First-principles data

- scission of the Si-N bond of Si(NHSiH3)F2-NHSiH3 (a Si3N4 model cluster) by OH⁻ in aqueous solution, extra explicit waters: 3, etchant: 1 M, mechanism: associative: LC-ωPBE-D3(BJ)/SMD//B3LYP-D4 (remark: this method missed its lab check; the change with temperature is unreliable; ωB97M-V's Si-N barriers are far below those from measured etch rates) log10 of the Eyring rate per bond in s⁻¹ (80 °C, 1 mol/L of etchant) 3.6
- aqueous cleavage of the Si-O bond of Si(OH)2-O in the ring Si(OH)2O(Si(OH)2O)3 (a cluster model of SiO2) by OH⁻, extra explicit waters: 3, etchant: 1 M, mechanism: associative: PBE0-D3(BJ)/SMD//B3LYP-D4 (remark: this method missed its lab check; the change with temperature is unreliable) log10 of the Eyring rate per bond in s⁻¹ (80 °C, 1 mol/L of etchant) 3.8
- aqueous oxidation of the Si-Si bond of SiH(OSiH3)2-SiH3 (a cluster model of silicon's native oxide) by HO2⁻, microsolvated by 3 additional H2O, c(etchant) = 1 mol/L, oxidation in multiple steps: LC-ωPBE-D3(BJ)/SMD//B3LYP-D4 (remark: this method missed its lab check; the change with temperature is unreliable) log10 of the Eyring rate per bond in s⁻¹ (80 °C, 1 mol/L of etchant) 3.9
- H2SO4 attack on a Si(OSiH3)3-OH cluster representing SiO2 with Si–O bond rupture in aqueous medium, with 3 extra water molecules treated explicitly, 1 mol L⁻¹ preassembled etchant, via an associative pathway: r2SCAN-D4/SMD//B3LYP-D4 (remark: this method missed its lab check; the change with temperature is unreliable) log10 of the Eyring rate per bond in s⁻¹ (80 °C, 1 mol/L of preassociated etchant) -0.3, log10 of the Eyring rate per bond in s⁻¹ (160 °C, 1 mol/L of preassociated etchant) 0.2
- aqueous cleavage of the Si-O bond of SiF3-OSO2OH (a cluster model of SiO2 in sulfuric acid) by HF, extra explicit waters: 3, etchant: 1 M, mechanism: associative: ωB97M-V/C-PCM//B3LYP-D4 (remark: this method missed its lab check; the change with temperature is unreliable) log10 of the Eyring rate per bond in s⁻¹ (80 °C, 1 mol/L of etchant) 8.4
- reaction of the HF2⁻ anion with SiF3–OSi(OH)3 (model compound for SiO2) that cleaves the Si–O linkage in water, extra explicit waters: 3, etchant: 1 M, mechanism: associative: r2SCAN-D4/SMD//B3LYP-D4 (remark: this method missed its lab check; the change with temperature is unreliable) log10 of the Eyring rate per bond in s⁻¹ (80 °C, 1 mol/L of etchant) 8.6
- aqueous cleavage of the B-O bond of B(OH)2-OSi(OH)3 (a cluster model of borosilicate glass) by HF with acetic acid, with 3 extra water molecules treated explicitly, 1 mol L⁻¹ preassembled etchant, via an associative pathway: PBE0-D3(BJ)/SMD//B3LYP-D4 (remark: this method missed its lab check; the change with temperature is unreliable) log10 of the Eyring rate per bond in s⁻¹ (80 °C, 1 mol/L of preassociated etchant) 5.1
- Si-Si bond oxidation in an aqueous medium with HO2⁻ as the oxidant (silicon represented by a Si(OH)3-SiH3 cluster), non-concerted oxidation, 1 mol dm⁻³ etchant, no further explicit water molecules: r2SCAN-D4/SMD//B3LYP-D4 (remark: this method missed its lab check; the change with temperature is unreliable; with so few waters the separated reactants lie too high, so the etchant seems too reactive) log10 of the Eyring rate per bond in s⁻¹ (80 °C, 1 mol/L of etchant) 7.6
- HCl attack on an In(OH)2(H2O)-NHIn(OH)2(H2O) cluster representing InN with In–N bond rupture in aqueous medium, microsolvated by 3 additional H2O, c(preassociated etchant) = 1 mol/L, entering ligand first adds to the metal center: r2SCAN-D4/SMD//B3LYP-D4 (remark: this method missed its lab check; the change with temperature is unreliable; the metal has fewer neighbors than in many solids, so may react far more easily than its film; the metal may hold too few waters; ωB97M-V's barriers on metals are below measured ones; forms with a further bridge, which can be much lower, were left out) log10 of the Eyring rate per bond in s⁻¹ (80 °C, 1 mol/L of preassociated etchant) 4.5
- aqueous-phase Si–O bond scission by H3PO4 + H3O⁺ in the SiO2 model cluster Si(OH)2F-OSiH3, with 3 extra water molecules treated explicitly, 1 mol L⁻¹ preassembled etchant, via an associative pathway: PBE0-D3(BJ)/SMD//B3LYP-D4 (remark: this method missed its lab check; the change with temperature is unreliable) log10 of the Eyring rate per bond in s⁻¹ (80 °C, 1 mol/L of preassociated etchant) 2.2, log10 of the Eyring rate per bond in s⁻¹ (160 °C, 1 mol/L of preassociated etchant) 2.1
- the aqueous cleavage of the Ti-N bond of Ti(OOH)(OH)2-NHTi(OH)3 (a cluster model of titanium nitride in peroxide) by F⁻, 3 further explicit waters, etchant at 1 mol/L, a path on which the metal first binds the new group: PBE0-D3(BJ)/SMD//B3LYP-D4 (remark: this method missed its lab check; the change with temperature is unreliable; the metal has fewer neighbors than in many solids, so may react far more easily than its film; the metal may hold too few waters; ωB97M-V's barriers on metals are below measured ones; forms with a further bridge, which can be much lower, were left out) log10 of the Eyring rate per bond in s⁻¹ (80 °C, 1 mol/L of etchant) 5.3
- Si–N scission reaction between F⁻ and a water-solvated silicon nitride cluster (Si(NH2)2(OH)-N(SiH3)2), extra explicit waters: 3, etchant: 1 M, mechanism: associative: LC-ωPBE-D3(BJ)/SMD//B3LYP-D4 (remark: this method missed its lab check; the change with temperature is unreliable; ωB97M-V's Si-N barriers are far below those from measured etch rates) log10 of the Eyring rate per bond in s⁻¹ (80 °C, 1 mol/L of etchant) -3.6
- Si(NH2)2F-NHSiH3 + H2O reaction in aqueous solution (Si–N cleavage, silicon nitride cluster model), 1 further explicit water, in pure water, associative path: ωB97M-V/C-PCM//B3LYP-D4 (remark: this method missed its lab check; the change with temperature is unreliable; ωB97M-V's Si-N barriers are far below those from measured etch rates) log10 of the Eyring rate per bond in s⁻¹ (80 °C, in pure water) 0.6, log10 of the Eyring rate per bond in s⁻¹ (160 °C, in pure water) 1.3
- Si-Si bond oxidation in an aqueous medium with HO2⁻ as the oxidant (silicon represented by a Si(SiH3)(OH)F-SiH3 cluster), microsolvated by 3 additional H2O, c(etchant) = 1 mol/L, oxidation in multiple steps: r2SCAN-D4/SMD//B3LYP-D4 (remark: this method missed its lab check; the change with temperature is unreliable) log10 of the Eyring rate per bond in s⁻¹ (80 °C, 1 mol/L of etchant) 7.2
- aqueous cleavage of the Si-Si bond of SiH(OH)-SiH2 in the ring SiH(OH)(SiH2)4 (a cluster model of amorphous silicon) by HF2⁻, extra explicit waters: 3, etchant: 1 M, mechanism: associative: PBE0-D3(BJ)/SMD//B3LYP-D4 (remark: this method missed its lab check; the change with temperature is unreliable) log10 of the Eyring rate per bond in s⁻¹ (80 °C, 1 mol/L of etchant) 3.2
- NH3-assisted hydrolysis of the Si–F bond in Si(OH)3-F in aqueous solution, extra explicit waters: 3, etchant: 1 M, mechanism: associative: r2SCAN-D4/SMD//B3LYP-D4 (remark: this method missed its lab check; the change with temperature is unreliable) log10 of the Eyring rate per bond in s⁻¹ (80 °C, 1 mol/L of etchant) 6.6